Simulation summary

1. Ta$_{2}$P$_{3}$ (P-6m2, no. 187), on the lattice of Mo2P3: r2SCAN electronic density of states near the Fermi level (within about 0.2 eV) 0.576 states/eV per atom, Drude ħω_p (rms average over x, y and z) 3.439 eV, free-carrier plasma energy in the ab plane 3.508 eV, Drude plasma energy ħω_p along the c axis 3.296 eV, ρ × λ (directional average) 16.33 10⁻¹⁶ Ω m², ρλ perpendicular to the c-axis 16.45 10⁻¹⁶ Ω m²
2. MoPtAl2 (P4/mmm), -3% biaxial strain in the (001) plane: r2SCAN electronic density of states near the Fermi level (within about 0.2 eV) 0.664 states/eV per atom, average v$_{F}$ 2.995 10⁵ m/s, ΔE vs. the undeformed cell 10.79 meV per atom, average of the two in-plane principal stresses (tension taken as positive) -5.052 GPa